Computed values

Compound, Space group, Case, Theory, Remark, Formation enthalpy [eV per atom], experiment
Na₂Sc₂As₂O, "I4/mmm, #139", -, SCAN+rVV10, doubtful: it includes the strain energy of another functional's geometry, -1.70, -
corundum-type Mg₄Ta₂O₉, -, P-3c1 order with 67% unlike pairs, DFT-LDA, doubtful: it includes the strain energy of another functional's geometry, -3.18, -
Ba6NiAg, P-31c, -, PET-OMat-S (machine-learned potential), -, -0.06, -
MgPb₅Se₆, "R32, #155", -, DFT-LDA, doubtful: it includes the strain energy of another functional's geometry, -0.53, -
Ti₅Fe₄Ni, "P4/mmm, #123", -, GGA-PBEsol, -, -0.44, -
NbC, "F4̄3m, #216", -, r²SCAN, -, -0.15, NbC (Fm-3m): formation enthalpy -0.72 eV/atom (298 K)
ordered Ta₀.₅Nb₀.₅Pt₄, "Cmmm, #65", -, GGA-PBEsol, -, -0.36, -
PtCu6Ge, P-6m2, -, r²SCAN, -, -0.07, -
CoPdZrSi₂, "C2, #5", -, GAM, doubtful: it includes the strain energy of another functional's geometry, -0.81, -
Hg₂SiTe₄, "Aem2, #39", -, TM, doubtful: it includes the strain energy of another functional's geometry, -0.03, -
Ta4W2Mo3, P-3m1, -, GGA-PBEsol, -, -0.15, -
SrLiAs, "P6₃/mmc, #194", -, MACE-MPA-0 (machine-learned potential), -, -1.03, -
Ta8Ge, I4/mmm, -, PET-OMat-S (machine-learned potential), -, -0.06, -
GaAlAsSb, P3m1, -, DFT-LDA, -, -0.20, -
Sc₄ZrFe₅, "P4/mmm, #123", -, MS-PBEl, doubtful: it includes the strain energy of another functional's geometry, 0.00, -
MoSn2S2Se4, C2/m, -, HSE, doubtful: it includes the strain energy of another functional's geometry, -0.37, -
ordered Ca₃Sn₀.₅Si₀.₅O, "P4/mmm, #123", -, GGA-PBEsol, -, -1.63, -
HgGaSbSe, "R3m, #160", -, r²SCAN, -, -0.29, -
HfZrCuNiSn4, Pmm2, -, MACE-MPA-0 (machine-learned potential), -, -0.33, -
Sc3In, Pm-3m, -, optPBE-vdW, -, -0.27, -
ordered Cd₀.₇₅Mg₀.₂₅S₀.₅Te₀.₅, "Pmm2, #25", -, r²SCAN, -, -0.81, -
Y₂CuPtGa₄Al₈, "I4/mmm, #139", -, r²SCAN, -, -0.55, -
Pd₃Ga, "P6₃/mmc, #194", -, r2SCAN+rVV10, -, -0.46, -
Sn2GePb, P-6m2, -, DFT-LDA, doubtful: it includes the strain energy of another functional's geometry, 0.15, -
Mg₂CdS₂Te, "P3m1, #156", -, SevenNet-0 (machine-learned potential), -, -0.92, -
HfNi7, P-6m2, -, rVV10, doubtful: it includes the strain energy of another functional's geometry, -0.15, -
BeGa2SiN4, I-42m, -, DFT-LDA, doubtful: it includes the strain energy of another functional's geometry, -1.06, -
Ta₃Ni₄, "I4/mmm, #139", -, HSE, -, -0.28, -
InGaMgSe4, R3m, -, SevenNet-l3i5 (machine-learned potential), -, -0.67, -
Ca3FeRuO8, R3m, -, r²SCAN, -, -2.05, -
ZrCu₂Sn, "P6₃/mmc, #194", -, HSE, doubtful: it includes the strain energy of another functional's geometry, -0.33, -
Ba₆SSe₃Te₂, "C2/m, #12", -, PET-OMat-S+D3(BJ) (machine-learned potential), -, -1.98, -